Pb$_{2}$CoPoO$_{6}$ in P$\bar{1}$ by r2SCAN+U shifted to the HSE06 gap → RI at 589 nm (28° from the c axis) 3.21, n(589 nm) at 45° from the a axis 3.23, RI at 589 nm (other vibration direction at 45° to the a-axis) 3.37
C$_{9}$H$_{13}$NO$_{5}$ in P$\bar{1}$ by r2SCAN+rVV10 shifted to the HSE06 gap → n(589 nm) at 55° from the a axis 1.51, RI at 589 nm (33° from the c axis) 1.71, principal refractive index at 589 nm (37° from b) 1.83
Y$_{5}$O$_{4}$(TeO$_{3}$)$_{2}$Cl$_{3}$ in C2/m by r2SCAN shifted to the HSE06 gap → RI at 589 nm (20° from the c axis) 1.94, refractive index along the b axis at 589 nm 1.98, n(589 nm) at 20° from the a axis 2.03
magnesium iridium oxide (Mg$_{3}$IrO$_{6}$) in R$\bar{3}$ by r2SCAN shifted to the HSE06 gap → refractive index perpendicular to the c axis at 589 nm 3.39, n (E ∥ c, λ = 589 nm) 3.12